First-principles data

HfZrO4 in Pc, no. 7, pair made of Ti replacing Hf and an interstitial H atom (Ti_Hf–H_i), polar orthorhombic phase, Hf and Zr in alternate (001) planes, charge -3, spin 1, about C1 symmetry, nucleus: Ti with 7 O at 2.18 to 2.42 Å, part of the defect and with the most spin by r2SCAN on HSE06 geometries (remark: transition-metal guests' couplings missed their lab check; the orbital term is left out, and may be large; in a test radical the isotropic part was over 25% off the all-electron value) -> axial component of the ⁴⁷Ti hyperfine tensor, (A∥ − a_iso)/2 -1.74 MHz